First-principles data

formula, space group, theory, calculated min. direct gap [eV]
KAgSe, P4/nmm, HSE06, 1.40
cesium silver oxide (CsAgO), "Cmcm, #63", r2SCAN+rVV10, 1.58